Calculations on a suspended 8-cation-layer-thick TiO2 membrane cut parallel to the (100) plane of anatase (I41/amd) ((2×1) surface cell of 72 Å², 4 H2O adsorbed per side) with r2SCAN on r2SCAN+rVV10 geometries (remark: the same calculation in r2SCAN+rVV10 missed its lab check) yield a surface energy (mean of both faces, relative to the crystal and free H2O at 0 K) of -0.1 J/m2 and an energy change from the bare film (per H2O taken up, negative if favorable) of -0.977 eV.
With one-shot HSE06 on r2SCAN+rVV10 orbitals and geometries, we obtain for a vacuum-separated ZrO2 (001) slab containing 2 cation planes and constructed from the tetragonal structure (space group P42/nmc) (indices defined for lattice constants 3.6, 3.6, 5.2 Å, nothing adsorbed) (remark: not checked against measurements) a surface energy (mean of both faces) of 1.2 J/m2, an energy relative to the bulk monoclinic (P21/c) phase of 1033.0 meV per cation and an energy of the crystal that it was cut from relative to the bulk monoclinic (P21/c) phase of 96.6 meV per cation.
With LDA on r2SCAN+rVV10 geometries, we obtain for a free-standing wurtzite (P6_3mc) GaN(11-20) slab with 10 cation layers (H2O coverage of 1 per 29 Å² on each side) (remark: the same calculation in r2SCAN+rVV10 missed its lab check) a surface energy (mean of both faces, relative to the crystal and free H2O at 0 K) of 0.7 J/m2 and an energy change from the bare film (per H2O taken up, negative if favorable) of -2.354 eV.
Calculations on an unsupported (010) nanosheet comprising 6 cationic layers of m-Hf0.5Zr0.5O2 (P21/c) (alternating Hf/Zr layers, 1 substitution(s) of 2 Cl for one O per 27 Å² cell on each side) with LDA on r2SCAN+rVV10 geometries (remark: not checked against measurements) yield a surface energy (mean of both faces, relative to the crystal and free HCl and H2O at 0 K) of 1.1 J/m2, an energy relative to the bulk monoclinic (P21/c) phase and free HCl and H2O at 0 K of 298.8 meV per cation, an energy change from the bare film (per O replaced by 2 Cl, taking up HCl and giving off H2O, negative if favorable) of -0.938 eV and a magnitude of the difference between its faces' vacuum levels of 0.35 eV.